| Crystal | Case | Method | Remark | Result |
|---|---|---|---|---|
| aqueous cleavage of the Si-H bond of SiH(CH3)2-H (a cluster model of hydrogen-rich SiC or SiCO) by F⁻ | 3 additional explicit water molecules, 1 M etchant, associative mechanism | DLPNO-CCSD(T)/CBS//B3LYP-D4 plus ωB97M-V/SMD solvation | this method missed its lab check; in ωB97M-V/SMD it lies below a neighboring minimum, so is no barrier from that side | Gibbs energy of the second transition state relative to the separated reactants (Si-H breaks, 25 °C) 101.2 kJ/mol |
| dissociation of adsorbed HI into adsorbed H and I on the Si-terminated (112) surface of tetragonal WSi₂ at an initial chlorine coverage of 4.8 atoms/nm² | cell cross-section 1.24 nm^2 | harmonic transition-state theory on optB88-vdW//rev-vdW-DF2 | the same calculation in rev-vdW-DF2 missed its lab check on clean surfaces' barriers | log10 of the forward rate constant in s⁻¹ (200 °C) 8.8; log10 of the forward rate constant in s⁻¹ (300 °C) 9.4; log10 of the forward rate constant in s⁻¹ (400 °C) 9.8 |
| m-HfO₂(-111) surface with mixed hydroxylation, 2.3 bridging and 2.3 terminal OH per nm² | reaction O-H* + W(NtBu)2(NMe2)2 → O-W(NtBu)2(NMe2)* + HNMe2 (first ligand exchange), periodic surface cell, 1.31 nm² | HSE06-D3(BJ)//r2SCAN+rVV10 | r2SCAN+rVV10 missed its lab check on barriers; a lower path may exist; the path ends above the lowest product, and the step's own rise may be far lower | overall barrier (largest rise from any state to a later one, desorption included) 0.92 eV |
| gaseous Mg(tBu)2 | name: bis(tert-butyl)magnesium | G0W0@ωB97X-D3(BJ)//ωB97X-D3(BJ) | not checked against measurements | binding energy of occupied level 2 (counted from the highest, with levels of like energy grouped) 8.8 eV; binding energy of occupied level 3 (counted from the highest, with levels of like energy grouped) 11.4 eV; binding energy of occupied level 4 (counted from the highest, with levels of like energy grouped) 12.9 eV; binding energy of occupied level 5 (counted from the highest, with levels of like energy grouped) 13.3 eV; binding energy of occupied level 6 (counted from the highest, with levels of like energy grouped) 14.7 eV; binding energy of occupied level 7 (counted from the highest, with levels of like energy grouped) 15.1 eV |